Calculated properties

Compound & Space group & System & Theory & Remark & Result \\
\hline
cubic MnIrCoAl & F-43m & neutral Ir vacancy ($\mathrm{V_{Ir}}$), 32 atoms per supercell & GGA-PBEsol & - & density of states within about 0.4 eV of the Fermi level 0.698 states/eV per atom; spin polarisation near the Fermi level 65.19 %; net spin moment of the cell 29.25 μB; largest spin moment on one atom 3.018 μB \\
MoNi2Si3 & Pmc21 & - & MS2 & - & density of states within about 0.4 eV of the Fermi level 0.250 states/eV per atom \\
TiMo2TaS8 & P-6m2 & Se substituting for S (site 1 of 4), 12.5% Se & HSEsol & - & density of states within about 0.4 eV of the Fermi level 0.213 states/eV per atom \\
rhombohedral Al1 Co1 F6 & R-3 & substitutional tin impurity at the aluminum site, 1 of 4 replaced & r2SCAN+rVV10 & doubtful: the run may have ended in a false, metastable or unconverged electronic or spin state & density of states within about 0.4 eV of the Fermi level 0.224 states/eV per atom; spin polarisation near the Fermi level -100 %; net spin moment of the cell 15 μB; largest spin moment on one atom 3.150 μB \\
tetragonal Ba$_3$Ti$_2$O$_6$ & I4/mmm & neutral Ti vacancy ($\mathrm{V_{Ti}}$), 44 atoms per supercell & r²SCAN & - & density of states within about 0.4 eV of the Fermi level 0.270 states/eV per atom \\
hexagonal PuFe$_3$B$_2$ & P6/mmm & La on the Pu site ($\mathrm{La_{Pu}}$), 25% La substitution & LDA & - & density of states within about 0.4 eV of the Fermi level 1.210 states/eV per atom; spin polarisation near the Fermi level 53.69 %; net spin moment of the cell 7.077 μB; largest spin moment on one atom 3.816 μB \\
tetragonal Mg$_6$VFeO$_8$ & P4/mmm & - & BLYP & - & density of states within about 0.4 eV of the Fermi level 0.306 states/eV per atom; spin polarisation near the Fermi level -14.27 %; largest spin moment on one atom 3.331 μB \\
trigonal PtSnTa$_2$Se$_8$ & P3m1 & - & LDA & - & density of states within about 0.4 eV of the Fermi level 0.335 states/eV per atom \\
Zr8N2O & C2/m & - & r2SCAN+SOC & - & density of states within about 0.4 eV of the Fermi level 0.564 states/eV per atom \\
Y2IrNi & P4/mmm & Ag substituting for Ni, 1 in 8 & r²SCAN & - & density of states within about 0.4 eV of the Fermi level 0.523 states/eV per atom \\
trigonal TaNb$_2$SiC$_4$ & P3m1 & - & r2SCAN+SOC & - & density of states within about 0.4 eV of the Fermi level 0.395 states/eV per atom \\
MgPd14Sb & P4/mmm & Pt substituting for Pd (site 1 of 5), 1 in 28 & BLYP & - & density of states within about 0.4 eV of the Fermi level 1.159 states/eV per atom \\
delta-Pd$_2$Al$_3$ & P-3m1 & - & AM05 & - & density of states within about 0.4 eV of the Fermi level 0.237 states/eV per atom \\
tetragonal VPd$_5$As & P4/mmm & Sb on the As site ($\mathrm{Sb_{As}}$), 1-in-4 replacement & HSE06 & - & density of states within about 0.4 eV of the Fermi level 0.250 states/eV per atom; spin polarisation near the Fermi level 32.67 %; net spin moment of the cell 8.297 μB; largest spin moment on one atom 2.018 μB \\
rhombohedral ordered Sn$_{0.5}$Ge$_{0.5}$In$_2$Se$_4$ & R3m & neutral In vacancy ($\mathrm{V_{In}}$) (6-fold site), 28 atoms per supercell & HSE06 & - & density of states within about 0.4 eV of the Fermi level 0.165 states/eV per atom \\
Ti3Te5 & P-1 & neutral Ti vacancy (site 4 of 4), 32-atom cell & LDA & - & density of states within about 0.4 eV of the Fermi level 0.690 states/eV per atom \\
Mo2TaNbAs6 & Cm & - & r²SCAN & - & density of states within about 0.4 eV of the Fermi level 0.439 states/eV per atom; energy of mixing from MoNbAs3 and MoTaAs3 in the C2/m structure -0.014 meV/atom \\
hexagonal CaPd$_3$Au$_2$ & P6/mmm & - & r2SCAN+SOC & - & density of states within about 0.4 eV of the Fermi level 0.529 states/eV per atom \\
cubic ZnInSn & F-43m & - & HSE06 & - & density of states within about 0.4 eV of the Fermi level 0.396 states/eV per atom \\
monoclinic Cr$_7$Se$_8$ & C2/m & neutral interstitial O ($\mathrm{O_{i}}$), 30 atoms per supercell & r²SCAN & - & density of states within about 0.4 eV of the Fermi level 0.471 states/eV per atom; spin polarisation near the Fermi level 3.68 %; net spin moment of the cell 7.012 μB; largest spin moment on one atom 3.622 μB \\
tetragonal Ti$_2$NbSn & P4$_2$/mmc & Zr on the Nb site ($\mathrm{Zr_{Nb}}$), 1-in-8 replacement & r2SCAN+SOC & - & density of states within about 0.4 eV of the Fermi level 1.310 states/eV per atom \\
monoclinic Sr$_3$Mg$_3$Ga$_8$ & C2/m & - & rSCAN & - & density of states within about 0.4 eV of the Fermi level 0.285 states/eV per atom \\
tetragonal Ca$_2$AgGa$_6$Sn & P-4m2 & neutral Ca vacancy ($\mathrm{V_{Ca}}$), 30 atoms per supercell & r²SCAN & - & density of states within about 0.4 eV of the Fermi level 0.256 states/eV per atom \\
rhombohedral IrCo & R3m & Ru on the Co site ($\mathrm{Ru_{Co}}$) (site 4 of 4), 6.25% Ru substitution & GGA-PBEsol & not the ground state & density of states within about 0.4 eV of the Fermi level 1.225 states/eV per atom; spin polarisation near the Fermi level -15.65 %; net spin moment of the cell 23.57 μB; largest spin moment on one atom 1.730 μB \\